First-principles data

We ran HSE06 on InGa3N4 (Pmc21) (remark: with a line 94% as strong at 533 cm⁻¹) and found that its strongest Raman line above 50 cm⁻¹ in HSE06 is 508 cm⁻¹.
We ran r2SCAN on Nb$_{3}$CrMn$_{2}$C (Fd$\bar{3}$m) (remark: the magnetic order is undecided) and found that its largest atomic moment is 3.09 μB, its magnetisation is 0.00 T and its size of the spin polarisation at Fermi level is 0.00 %.
When Hg$_{3}$Bi$_{2}$P$_{4}$ (C2/m) is calculated with r2SCAN+rVV10, the formation energy is 0.1 eV per atom.
We ran r2SCAN on LaCoGe$_{2}$ (Cmcm) and found that its density is 7.34 g/cm³, its energy above competing phases is -22 meV/atom, its cohesive energy is 4.76 eV/atom and its states at Fermi level is 0.34 per eV per atom.
When AgHg$_{2}$GaS$_{4}$ (I$\bar{4}$) is calculated with r2SCAN, the density is 6.19 g/cm³, the energy above competing phases is 24 meV/atom and the cohesive energy is 2.72 eV/atom.
We ran r2SCAN on V$_{2}$NiH$_{6}$ (Immm) and found that its largest atomic moment is 1.29 μB, its magnetisation is 0.00 T, its size of the spin polarisation at Fermi level is 0.00 % and its lead of parallel spins over the best other order is -183 meV per magnetic atom.
When Mg3O2(TeO3) (Cmc21) is calculated with r2SCAN+rVV10, the density is 4.23 g/cm³, the energy above competing phases is 196 meV/atom and the cohesive energy is 4.71 eV/atom.
We ran r2SCAN+U on MoAsO$_{4}$ (Cc) and found that its bulk modulus is 65 GPa.
When Mg$_{5}$V$_{3}$O$_{8}$ (Cmcm) is calculated with r2SCAN+U, the shear modulus is 121 GPa and the Young's modulus is 294 GPa.
We ran r2SCAN+U on MnTi$_{2}$GeO$_{6}$ (P$\bar{1}$) and found that its largest atomic moment is 4.16 μB, its magnetisation is 0.00 T and its lead of parallel spins over the best other order is -4 meV per magnetic atom.
When Ta$_{2}$MoN$_{5}$ (Cmcm) is calculated with r2SCAN, the volume is 13 Å³ per atom.
We ran r2SCAN on the L10 VRh(201) surface and found that its surface energy is 2.7 J/m².
We ran r2SCAN on In$_{3}$GaO$_{6}$ (Ia$\bar{3}$) and found that its calculated band gap is 1.8 eV.
We ran r2SCAN on RuSi$_{3}$ (C2/c) and found that its formation energy is -0.4 eV per atom.
When BaPbAc2Ni2Ru2O12 (R-3) is calculated with r2SCAN, the calculated band gap is 1.0 eV.
When Ti4MoNi3 (P4/mmm) is calculated with r2SCAN, the bulk modulus is 167 GPa.
We ran B3LYP on SrLaAlTiO$_{6}$ (F$\bar{4}$3m) and found that its net magnetic moment is 0.0 μB per atom.
We ran r2SCAN on RhVO4 (P2/c) and found that its volume is 10 Å³ per atom.
We ran r2SCAN+U on Fe15ScO24 (R-3) and found that its magnetisation with spins free to turn is 0.00 T and its lead of the lowest order, collinear or not, over parallel spins is 123 meV per magnetic atom.
When Zn$_{5}$CN$_{2}$ (I$\bar{4}$m2) is calculated with r2SCAN+rVV10, the density is 6.43 g/cm³, the energy above competing phases is 334 meV/atom, the cohesive energy is 2.96 eV/atom and the states at Fermi level is 0.00 per eV per atom.
We ran PBEsol+DMFT at 600 K on CaLaCoRuO$_{6}$ (P2$_{1}$) (double counting: following, kelvin: 600) and found that its magnetic ions' share of the states at the poorer edge of that gap is 37 %.
We ran HSE06 on marcasite lithium superoxide (Pnnm) and found that its calculated band gap is 2.2 eV.
When germanium telluride (R$\bar{3}$m) is calculated with r2SCAN+rVV10, the formation energy is -0.1 eV per atom. When GeTe (R3m) is measured, the formation enthalpy is -32.64 kJ/mol (298 K).
We ran r2SCAN+rVV10 on Bi$_{3}$NbO$_{5}$ (P$\bar{1}$) and found that its formation energy is -1.8 eV per atom.